Simulation summary

r2SCAN predicts that Ba$_{3}$Al$_{5}$ (space group P6$_{3}$/mmc) (remark: metallic, and in good metals electrons carry most of the heat) has a Wiedemann–Franz estimate of κ$_{e}$ at room temperature of 5.5 W/mK, a bulk modulus divided by modulus of rigidity of 1.71, a longitudinal elastic wave velocity (v$_{l}$) of 4.07 km s⁻¹, a shear wave velocity of 2.33 km s⁻¹, a Debye velocity of 2.59 km s⁻¹, a Debye temperature of 250 K and a minimum lattice thermal conductivity of 0.51 W/mK.
r²SCAN+rVV10 predicts that Hf$_{4}$SnTe$_{5}$ (space group C2/m) has an absorption cross section per unit volume of a small sphere in water from 400 to 700 nm of 16 μm²/μm³ and an absorption cross section per unit volume of a small sphere in water from 700 to 1350 nm of 7.0 μm²/μm³.
r2SCAN gives CaAu$_{4}$Al$_{2}$ (space group I4/mmm) an average Bader volume per Ca atom of 12.6 Å³, an average Bader volume per Au atom of 24.3 Å³ and an average Bader volume per Al atom of 8.9 Å³.
r2SCAN predicts that HfAuZn (space group P-62m) has an atomic volume of 17.8 Å³ per atom.